trigonal ThNa2F6 (space group P321) by DFT-r2SCAN -> atomic volume 13.1 Å³ per atom
tetragonal Ga4TaHf5 (space group P4/m) by DFT-r2SCAN -> net magnetic moment μ 0.05 μB per atom
orthorhombic TiCe2N3 (space group Immm) by DFT-PBE -> net magnetic moment μ 0.05 μB per atom
monoclinic TaLaBa2O6 (space group P21/c) by DFT-HSE06 -> net magnetic moment μ 0.00 μB per atom
RbZnPO4 (space group P21) by DFT-r2SCAN -> atomic volume 15.3 Å³ per atom
chalcopyrite silver gallium sulfide by r2SCAN+rVV10 -> formation energy from the elements -0.62 eV atom⁻¹; vs measured: formation enthalpy -302.8 kJ/mol (298 K, EMF)
tetragonal CuAcCl4 (space group P4/nbm) by r2SCAN+rVV10 -> net magnetic moment μ 0.00 μB per atom
triclinic BiNa3O3 (space group P-1) by DFT-PBE -> formation energy from the elements -1.40 eV atom⁻¹
LaMnAl3 (space group I-4m2) by DFT-r2SCAN -> formation energy from the elements -0.40 eV atom⁻¹
orthorhombic ScGdF6 (space group Imma) by DFT-PBE -> max. atomic moment 6.80 μ_B, Js 0.00 T, ferromagnetic stabilization energy relative to the lowest competing magnetic order -1 meV per magnetic atom
KScS2 (space group R-3m) by DFT-HSE06 -> calculated band gap 2.81 eV
hexagonal In2Rh3Lu (space group P6/mmm) by DFT-r2SCAN -> ρ 10.36 g/cm³, formation energy with respect to competing phases 349 meV/atom, cohesive energy Ec 4.65 eV atom⁻¹, total DOS at the Fermi energy 0.61 per eV per atom
L21 MnNi2Ge by DFT-r2SCAN -> formation energy from the elements -0.29 eV atom⁻¹
Tl2SnTeO6 (space group P-31c) by DFT-HSE06 -> calculated smallest direct gap 3.50 eV
Cs4BaCl6 (space group R-3c) by r2SCAN+rVV10 -> ρ 3.45 g/cm³, formation energy with respect to competing phases 48 meV/atom, cohesive energy Ec 3.68 eV atom⁻¹
tetragonal Tc2Ba3O7 (space group I4/mmm) by DFT-HSE06 -> ρ 6.89 g/cm³, formation energy with respect to competing phases -6 meV/atom
cubic ordered KI0.5Br0.5 (space group Fm-3m) by DFT-HSE06 -> calculated band gap 4.85 eV
monoclinic MoVKO6 (space group Cm) by DFT-PBEsol -> ρ 3.73 g/cm³
cubic rubidium hexafluorogermanate by r2SCAN+rVV10 -> net magnetic moment μ 0.00 μB per atom
rhombohedral yttrium oxychloride by vdW-DF3-opt2 -> ρ 4.08 g/cm³, formation energy with respect to competing phases -110 meV/atom
tetragonal Al3Fe2Ti2Sc (space group P4mm) by DFT-PBE -> formation energy from the elements -0.41 eV atom⁻¹
orthorhombic Sn2InKS6 (space group Cmcm) by DFT-HSE06 -> calculated smallest direct gap 2.70 eV
orthorhombic TiBeN2 (space group Pnma) by r2SCANh -> atomic volume 8.9 Å³ per atom
monoclinic OsScSr2O6 (space group C2/m) by DFT-r2SCAN -> net magnetic moment μ 0.00 μB per atom
MgZr3Nb6 (space group P4/mmm) by DFT-r2SCAN -> atomic volume 20.0 Å³ per atom
CsFeMo2O8 (space group P-3m1) by r2SCAN+U -> calculated band gap 2.56 eV
hexagonal GaNi3CaLi (space group P63mc) by DFT-PBE -> calculated band gap 0.00 eV
Mo2Cl7 (space group Cmm2) by r2SCAN+U+rVV10 -> max. atomic moment 1.80 μ_B, Js 0.00 T, Fermi-level spin polarization magnitude 0.0 %
orthorhombic barium hydride by DFT-r2SCAN -> net magnetic moment μ 0.00 μB per atom
triclinic Na2(HSO4)2·H2O (space group P1) by DFT-HSE06 -> calculated smallest direct gap 7.39 eV
triclinic Pt2PdCl6 (space group P-1) by r2SCAN+rVV10 -> atomic volume 22.7 Å³ per atom
cubic SnNiCs2Br6 (space group Fm-3m) by r2SCAN+rVV10 -> net magnetic moment μ 0.00 μB per atom